| formula | case | functional | remark | result |
|---|---|---|---|---|
| wurtzite gallium nitride | substitutional F on the N site neighboring substitutional Ge on the Ga site (F_N–Ge_Ga), net spin 1 μB at charge +2 and 0 μB at charge +1 | r2SCAN | one charge is never the lowest (negative U); the pair isn't bound at some charges | configuration-coordinate difference ΔQ between the q = +2 and q = +1 equilibrium geometries 2.70 amu^½ Å; maximum atomic displacement between charge states +2 and +1 0.34 Å |
| amorphous gallium zinc oxide with an atomic Ga:Zn ratio of 1:5 | O atom (bonded to 1 Ga and 3 Zn; 3.47 Å from the defect) at interstitial H (charge +1; as a hydroxyl; nearest metals Zn at 2.4 Å, Zn at 2.4 Å, Zn at 2.5 Å, Zn at 2.6 Å and Zn at 2.8 Å) | r2SCAN | such values missed their lab check; a learned potential made the glass; includes a lasting rearrangement of the glass | ¹⁷O quadrupole coupling constant (C_Q) 2.84 MHz; η (EFG) 0.21 |